DFT results

Formula  Space group  Functional  Remark  Formation energy [eV/atom]
NbAlMo6  P4/mmm  PET-OMat-S (machine-learned potential)  -  -0.01
SnNb₃Ge₅  C2  SOGGA11  doubtful: it includes the strain energy of another functional's geometry  -0.38